Calculated properties

Ti2CoNiPt2Zn2 (space group P-4m2) | DFT-r2SCAN | number of electrons in occupied 3d states per Ti atom 3.0 | centroid of the occupied Ti 3d PDOS (EF = 0) -2.62 eV | number of electrons in occupied 3d states per Co atom 7.9 | centroid of the occupied Co 3d PDOS (EF = 0) -2.32 eV | number of electrons in occupied 3d states per Ni atom 8.9 | centroid of the occupied Ni 3d PDOS (EF = 0) -1.91 eV